{"compound": "a single Ag adatom on one layer of pseudomorphic Ag on Pt(111)", "method": "r2SCAN+rVV10", "remark": "this method missed its lab check on metal adatoms; the slab's magnetism may be an artefact; the added element's arrangement is assumed", "adsorption energy from the free atom (negative if bound) [eV]": -2.572}
{"compound": "Ir/α-Al2O3(0001) (single adatom, clean surface)", "method": "rev-vdW-DF2", "remark": "the same calculation in r2SCAN+rVV10 missed its lab check on metal adatoms", "adsorption energy from the free atom (negative if bound) [eV]": -2.342}